{"formula": "amorphous InGaZnO4", "case": "Ga atom (bonded to 4 O; 3.07 Å from the defect) at interstitial H (charge -1; as H on metal; nearest metals Ga at 1.7 Å, Zn at 1.7 Å, Zn at 2.8 Å, Ga at 3.1 Å and Zn at 3.2 Å)", "xc": "r2SCAN meta-GGA", "remark": "not checked against measurements; a learned potential made the glass; usually not the lowest form at this charge; without the cell's charged background, about 0.2 eV higher per unit of positive charge; with the core hole its sign may differ", "initial-state Ga 1s core-level binding energy shift relative to the Ga average in the defect-free film [eV]": -0.43, "change in the atom's initial-state Ga 1s binding energy on introducing the defect [eV]": -0.01}